DFT results

With PBEsol, we obtain for the Ti$_{2}$Ta(10$\bar{1}$1) surface (P6/mmm, hexagonal) (6.8 Å thick) (remark: doubtful: the cells may differ in a second way, such as a distortion that only some of them made, so their differences needn't come from the stated change) a γ$_{surf}$ of 2.17 J m-2.